Calculations on Pd7Cu4Ag (C2/m) with r2SCAN yield an interband imaginary permittivity ε″ at 3 eV of 11 and an interband imaginary permittivity ε″ at 5 eV of 5.6.

Calculations on La3Sb2Te (Immm, no. 71) with r²SCAN+rVV10 yield an interband imaginary permittivity ε″ at 3 eV of 9.9 and an interband imaginary permittivity ε″ at 5 eV of 8.8.

With r2SCAN, we obtain for Y3Pt2Si3 (Cmcm) an interband imaginary permittivity ε″ at 0.5 eV of 28, an interband imaginary permittivity ε″ at 0.75 eV of 35, an interband imaginary permittivity ε″ at 1 eV of 26, an interband imaginary permittivity ε″ at 1.25 eV of 20, an interband imaginary permittivity ε″ at 1.5 eV of 18 and an interband imaginary permittivity ε″ at 2 eV of 17.

With r2SCAN, we obtain for Ir2ZrGe (Cmcm, no. 63) an interband imaginary permittivity ε″ at 3 eV of 17 and an interband imaginary permittivity ε″ at 5 eV of 10.

Calculations on MoB2 (P63/mmc, no. 194) with r2SCAN yield an interband imaginary permittivity ε″ at 3 eV of 16 and an interband imaginary permittivity ε″ at 5 eV of 9.8.

Calculations on RuRh4In5 (P4/mmm, no. 123) with r2SCAN yield an interband imaginary permittivity ε″ at 3 eV of 11 and an interband imaginary permittivity ε″ at 5 eV of 8.5.

With r2SCAN, we obtain for Ba2NiCuAs2 (P-6m2) an interband imaginary permittivity ε″ at 3 eV of 5.5 and an interband imaginary permittivity ε″ at 5 eV of 5.7.

With r2SCAN, we obtain for Sc6Zn2Ga (Immm, no. 71) an interband imaginary permittivity ε″ at 0.5 eV of 70, an interband imaginary permittivity ε″ at 0.75 eV of 46, an interband imaginary permittivity ε″ at 1 eV of 39, an interband imaginary permittivity ε″ at 1.25 eV of 31, an interband imaginary permittivity ε″ at 1.5 eV of 27 and an interband imaginary permittivity ε″ at 2 eV of 15.

With r2SCAN, we obtain for Sc2InO (Cmcm, no. 63) an interband imaginary permittivity ε″ at 3 eV of 13 and an interband imaginary permittivity ε″ at 5 eV of 6.1.

Calculations on SrPtGa2 (Cmcm, no. 63) with r2SCAN yield an interband imaginary permittivity ε″ at 0.5 eV of 40, an interband imaginary permittivity ε″ at 0.75 eV of 31, an interband imaginary permittivity ε″ at 1 eV of 32, an interband imaginary permittivity ε″ at 1.25 eV of 28, an interband imaginary permittivity ε″ at 1.5 eV of 22 and an interband imaginary permittivity ε″ at 2 eV of 16.

Calculations on Sn (Fm-3m) with r2SCAN yield an interband imaginary permittivity ε″ at 3 eV of 9.9 and an interband imaginary permittivity ε″ at 5 eV of 1.3.

With r2SCAN, we obtain for ZrAg2 (P6/mmm, no. 191) an interband imaginary permittivity ε″ at 3 eV of 9.1 and an interband imaginary permittivity ε″ at 5 eV of 7.9.

Calculations on BaLa2MgRu (P4/mmm) with r2SCAN yield an interband imaginary permittivity ε″ at 3 eV of 9.6 and an interband imaginary permittivity ε″ at 5 eV of 5.4.

With r2SCAN, we obtain for Mg2Rh5B3 (P4/mbm, no. 127) an interband imaginary permittivity ε″ at 0.5 eV of 53, an interband imaginary permittivity ε″ at 0.75 eV of 41, an interband imaginary permittivity ε″ at 1 eV of 29, an interband imaginary permittivity ε″ at 1.25 eV of 17, an interband imaginary permittivity ε″ at 1.5 eV of 15 and an interband imaginary permittivity ε″ at 2 eV of 15.

With r2SCAN, we obtain for Na5Sn2 (R-3m, no. 166) an interband imaginary permittivity ε″ at 0.5 eV of 10, an interband imaginary permittivity ε″ at 0.75 eV of 10, an interband imaginary permittivity ε″ at 1 eV of 10, an interband imaginary permittivity ε″ at 1.25 eV of 13, an interband imaginary permittivity ε″ at 1.5 eV of 9.2 and an interband imaginary permittivity ε″ at 2 eV of 18.

With r2SCAN, we obtain for SrAu4In5 (C2/m, no. 12) an interband imaginary permittivity ε″ at 3 eV of 8.8 and an interband imaginary permittivity ε″ at 5 eV of 3.8.

Calculations on Mg2Pt3CuSi4 (P-4m2, no. 115) with r2SCAN yield an interband imaginary permittivity ε″ at 0.5 eV of 86, an interband imaginary permittivity ε″ at 0.75 eV of 47, an interband imaginary permittivity ε″ at 1 eV of 37, an interband imaginary permittivity ε″ at 1.25 eV of 23, an interband imaginary permittivity ε″ at 1.5 eV of 14 and an interband imaginary permittivity ε″ at 2 eV of 9.4.

Calculations on SrLaFe2O6 (R32, no. 155) with r²SCAN+U yield an interband imaginary permittivity ε″ at 3 eV of 3.7 and an interband imaginary permittivity ε″ at 5 eV of 1.4.

With r2SCAN, we obtain for Cr3Si-type V3Ni an interband imaginary permittivity ε″ at 0.5 eV of 127, an interband imaginary permittivity ε″ at 0.75 eV of 82, an interband imaginary permittivity ε″ at 1 eV of 64, an interband imaginary permittivity ε″ at 1.25 eV of 57, an interband imaginary permittivity ε″ at 1.5 eV of 54 and an interband imaginary permittivity ε″ at 2 eV of 38.

With r2SCAN, we obtain for NiGa5 (I4/mcm, no. 140) an interband imaginary permittivity ε″ at 0.5 eV of 40, an interband imaginary permittivity ε″ at 0.75 eV of 70, an interband imaginary permittivity ε″ at 1 eV of 61, an interband imaginary permittivity ε″ at 1.25 eV of 57, an interband imaginary permittivity ε″ at 1.5 eV of 66 and an interband imaginary permittivity ε″ at 2 eV of 52.

With r²SCAN+rVV10, we obtain for ZrCl (R-3m, no. 166) an interband imaginary permittivity ε″ at 0.5 eV of 9.4, an interband imaginary permittivity ε″ at 0.75 eV of 6.8, an interband imaginary permittivity ε″ at 1 eV of 5.8, an interband imaginary permittivity ε″ at 1.25 eV of 5.3, an interband imaginary permittivity ε″ at 1.5 eV of 6.4 and an interband imaginary permittivity ε″ at 2 eV of 6.7.

With r2SCAN, we obtain for Sc3Mg3Zn2 (R3m) an interband imaginary permittivity ε″ at 0.5 eV of 79, an interband imaginary permittivity ε″ at 0.75 eV of 42, an interband imaginary permittivity ε″ at 1 eV of 30, an interband imaginary permittivity ε″ at 1.25 eV of 22, an interband imaginary permittivity ε″ at 1.5 eV of 18 and an interband imaginary permittivity ε″ at 2 eV of 18.

Calculations on Ni2PtSe6 (C2/m) with r²SCAN+rVV10 yield an interband imaginary permittivity ε″ at 0.5 eV of 32, an interband imaginary permittivity ε″ at 0.75 eV of 37, an interband imaginary permittivity ε″ at 1 eV of 36, an interband imaginary permittivity ε″ at 1.25 eV of 30, an interband imaginary permittivity ε″ at 1.5 eV of 25 and an interband imaginary permittivity ε″ at 2 eV of 23.

Calculations on Ga5Al (I4/mcm) with r2SCAN yield an interband imaginary permittivity ε″ at 0.5 eV of 229, an interband imaginary permittivity ε″ at 0.75 eV of 120, an interband imaginary permittivity ε″ at 1 eV of 82, an interband imaginary permittivity ε″ at 1.25 eV of 68, an interband imaginary permittivity ε″ at 1.5 eV of 51 and an interband imaginary permittivity ε″ at 2 eV of 24.

With r2SCAN, we obtain for PuNi3-type GdFe3 an interband imaginary permittivity ε″ at 3 eV of 15 and an interband imaginary permittivity ε″ at 5 eV of 6.8.

With r2SCAN, we obtain for CaPdAl3 (P21/m) an interband imaginary permittivity ε″ at 0.5 eV of 76, an interband imaginary permittivity ε″ at 0.75 eV of 48, an interband imaginary permittivity ε″ at 1 eV of 36, an interband imaginary permittivity ε″ at 1.25 eV of 22, an interband imaginary permittivity ε″ at 1.5 eV of 21 and an interband imaginary permittivity ε″ at 2 eV of 17.

Calculations on La5Bi4Te (Immm, no. 71) with r²SCAN+rVV10 yield an interband imaginary permittivity ε″ at 3 eV of 11 and an interband imaginary permittivity ε″ at 5 eV of 10.

With r2SCAN, we obtain for Zr3Cu2Zn (Cmmm) an interband imaginary permittivity ε″ at 3 eV of 13 and an interband imaginary permittivity ε″ at 5 eV of 9.2.

With r2SCAN, we obtain for Ca3Ge5 (Cmcm, no. 63) an interband imaginary permittivity ε″ at 3 eV of 16 and an interband imaginary permittivity ε″ at 5 eV of 7.2.

With r2SCAN, we obtain for Pd4Pt4Ag (I4/mmm, no. 139) an interband imaginary permittivity ε″ at 0.5 eV of 143, an interband imaginary permittivity ε″ at 0.75 eV of 80, an interband imaginary permittivity ε″ at 1 eV of 52, an interband imaginary permittivity ε″ at 1.25 eV of 39, an interband imaginary permittivity ε″ at 1.5 eV of 28 and an interband imaginary permittivity ε″ at 2 eV of 18.

Calculations on CaPtZn2Si (Imm2, no. 44) with r2SCAN yield an interband imaginary permittivity ε″ at 0.5 eV of 64, an interband imaginary permittivity ε″ at 0.75 eV of 46, an interband imaginary permittivity ε″ at 1 eV of 26, an interband imaginary permittivity ε″ at 1.25 eV of 21, an interband imaginary permittivity ε″ at 1.5 eV of 15 and an interband imaginary permittivity ε″ at 2 eV of 11.

Calculations on Sc2Ir4AlSi3 (P-4m2, no. 115) with r2SCAN yield an interband imaginary permittivity ε″ at 3 eV of 16 and an interband imaginary permittivity ε″ at 5 eV of 7.1.